DFT results

## SiBr₂Cl₂* ⟶ SiBrCl₂* + Br* on the Si-terminated ZrSi₂(021) surface (c < a < b)
harmonic transition-state theory on RPBE//rev-vdW-DF2 results
remark: DFT didn't follow the whole path
log10 of the reverse rate coefficient in s⁻¹ per surface site at 300 °C, for unit coverages of the reacting species: -4.1
log10 of the reactive sticking probability at 300 °C: -12.4

## reaction Ti(N(CH3)2)3(Cp)* + H* → Ti(N(CH3)2)3* + CpH* on Si/Ti-terminated C54-TiSi2(131) (axes a < b < c)
harmonic transition-state theory on RPBE//rev-vdW-DF2 results
remark: only an estimate, as no saddle converged
log10 of the reverse rate coefficient in s⁻¹ per surface site at 300 °C, for unit coverages of the reacting species: -4.8

## reaction Si2H6* → 2 SiH3* on Ni-terminated δ-Ni2Si(100) (axes b < a < c) precovered with 13.4 Si per nm², supercell area of 1.05 nm²
harmonic transition-state theory on r2SCAN+rVV10//rev-vdW-DF2 results
remark: the same calculation in rev-vdW-DF2 missed its lab check on clean surfaces' barriers; the surface itself rearranges
log10 of the reverse rate coefficient in s⁻¹ per surface site at 300 °C, for unit coverages of the reacting species: -15.7

## the reaction CH3CH2I* → CH2CH2I* + H* on Mo(110) precovered with 1.8 CH2CHCHCH2 per nm², 1.12 nm² cell
harmonic transition-state theory on RPBE//rev-vdW-DF2 results
remark: an adsorbed state may be short-lived; the layer has a lower arrangement that the search missed; the saddle is mainly another motion than the bond's breaking; further bonds break past the saddle
log10 of the reverse rate coefficient in s⁻¹ per surface site at 300 °C, for unit coverages of the reacting species: 11.2

## dissociation of adsorbed cyclo[CH(SiH₃)CHCHCHCH] into adsorbed Cp and adsorbed SiH₃ on Ni/Si-terminated NiSi(010), with axes b < a < c
harmonic transition-state theory on RPBE//rev-vdW-DF2 results
remark: a pose with a barely broken bond is lower
log10 of the reverse rate coefficient in s⁻¹ per surface site at 300 °C, for unit coverages of the reacting species: 0.7

## HCOOH* → CHOH* + O* on Ru(0001) precovered with 4.9 C₂H₅/nm², supercell area of 1.02 nm²
harmonic transition-state theory on r2SCAN+rVV10//rev-vdW-DF2 results
remark: the same calculation in rev-vdW-DF2 missed its lab check on clean surfaces' barriers; the layer rearranges into a higher form than its reference, and a lower one may exist; an adsorbed state may be short-lived; the layer has a lower arrangement that the search missed; the barrier may be too high, as the path starts above the reactants' lowest state; the search may have missed a lower arrangement of the layer
log10 of the reverse rate coefficient in s⁻¹ per surface site at 300 °C, for unit coverages of the reacting species: -2.2

## step Al(Me-amd)I2_ads → Al(Me-amd)I_ads + I_ads over Al/Ir-terminated IrAl(110), Me-amd: N,N'-dimethylacetamidinate
harmonic transition-state theory on RPBE//rev-vdW-DF2 results
remark: the barrier may be too low, as DFT didn't follow the whole path
log10 of the reverse rate coefficient in s⁻¹ per surface site at 300 °C, for unit coverages of the reacting species: -1.4
log10 of the reactive sticking probability at 300 °C: -5.2

## the reaction Al(CH3)2ClF* → Al(CH3)2F* + Cl* on Al/Ru-terminated RuAl(110)
harmonic transition-state theory on r2SCAN+rVV10//rev-vdW-DF2 results
remark: the same calculation in rev-vdW-DF2 missed its lab check on barriers; the slab's lower magnetic state isn't used
log10 of the reverse rate coefficient in s⁻¹ per surface site at 300 °C, for unit coverages of the reacting species: 8.1

## the reaction SiH3Cl* → SiH3* + Cl* on Si-terminated IrSi(011) (axes b < a < c) precovered with 7.6 Si per nm², 1.57 nm² cell
harmonic transition-state theory on rev-vdW-DF2 results
remark: this method missed its lab check on clean surfaces' barriers; the surface itself rearranges
log10 of the reverse rate coefficient in s⁻¹ per surface site at 300 °C, for unit coverages of the reacting species: -0.1

## the reaction H2* + Cl* → HCl* + H* on Al/Co-terminated CoAl(110) precovered with 7.7 Cl per nm², 0.91 nm² cell
harmonic transition-state theory on optB88-vdW//rev-vdW-DF2 results
remark: the same calculation in rev-vdW-DF2 missed its lab check on clean surfaces' barriers; DFT didn't follow the whole path
log10 of the reverse rate coefficient in s⁻¹ per surface site at 300 °C, for unit coverages of the reacting species: 7.0

## the reaction Cu(cyclo[CH2CH2CHCHCH2CHCHCH])(hfac)* → Cu(hfac)* + cyclo[CH2CH2CHCHCH2CHCHCH]* on Al/Cu-terminated η2-CuAl(001) (axes b < c < a), hfac: hexafluoroacetylacetonate
harmonic transition-state theory on optB88-vdW//rev-vdW-DF2 results
remark: the same calculation in rev-vdW-DF2 missed its lab check on barriers; no saddle, and the path may rise further
log10 of the reverse rate coefficient in s⁻¹ per surface site at 300 °C, for unit coverages of the reacting species: 10.1

## the reaction cyclo[C(CH2)CCHCHCH]* → cyclo[C(CH)CCHCHCH]* + H* on Si-terminated PtSi(011) (axes b < a < c) precovered with 15.8 Si per nm², 1.58 nm² cell
harmonic transition-state theory on optB88-vdW//rev-vdW-DF2 results
remark: the same calculation in rev-vdW-DF2 missed its lab check on clean surfaces' barriers; the surface itself rearranges; the layer rearranges into a lower form than its reference; an adsorbed state may be short-lived; the layer rearranges into a higher form than its reference, and a lower one may exist; the search may have missed a lower arrangement of the layer
log10 of the reverse rate coefficient in s⁻¹ per surface site at 300 °C, for unit coverages of the reacting species: 3.8

## reaction Rh(CH2CHCHCH2)(Cp)* + O* → Rh(Cp)* + CH2CHCH(CH2)O* on Rh(100)
harmonic transition-state theory on RPBE//rev-vdW-DF2 results
remark: the saddle is only one stage's, and another may be higher; a lower path, on which other bonds change too, may exist; DFT didn't follow the whole path
log10 of the reverse rate coefficient in s⁻¹ per surface site at 300 °C, for unit coverages of the reacting species: -10.6

## Cl transfer to the surface (SiCl₃OH* → SiCl₂OH* + Cl*) on the Si-terminated Mo₃Si(110) slab with a preadsorbed O layer of 11.8 atoms nm⁻², supercell area of 1.35 nm²
harmonic transition-state theory on optB88-vdW//rev-vdW-DF2 results
remark: the same calculation in rev-vdW-DF2 missed its lab check on clean surfaces' barriers; the surface itself rearranges; the layer rearranges into a lower form than its reference; the layer has a lower arrangement that the search missed
log10 of the reverse rate coefficient in s⁻¹ per surface site at 300 °C, for unit coverages of the reacting species: 1.9

## surface reaction CNH_ads → CN_ads + H_ads on Ti₅Si₃(0001), Si/Ti termination
harmonic transition-state theory on optB88-vdW//rev-vdW-DF2 results
remark: the same calculation in rev-vdW-DF2 missed its lab check on barriers; the program warned about an electronic state
log10 of the reverse rate coefficient in s⁻¹ per surface site at 300 °C, for unit coverages of the reacting species: 4.0

## elementary step Si₃H₈* → SiH₃SiHSiH₃* + H* on NbSi₂(10-12) (Si termination) with CH₃ pre-adsorbed at 7.8 per nm², supercell area of 1.53 nm²
harmonic transition-state theory on rev-vdW-DF2 results
remark: this method missed its lab check on clean surfaces' barriers; the surface itself rearranges; the layer rearranges into a higher form than its reference, and a lower one may exist; an adsorbed state may be short-lived; the barrier may be too high, as the path starts above the reactants' lowest state; may include a further rebuilding of the surface
log10 of the reverse rate coefficient in s⁻¹ per surface site at 300 °C, for unit coverages of the reacting species: 5.0